Simulation summary

Q: What does SevenNet-0 (machine-learned potential) give for orthorhombic GaIn₇N₈ (Pmm2)?
A: The elastic Debye temperature is 373.4 K.

Q: What does PBE+D3(BJ) give for tetragonal CaCu₂O₂ (I4₁/amd)?
A: The theoretical smallest direct gap is 1.570 eV.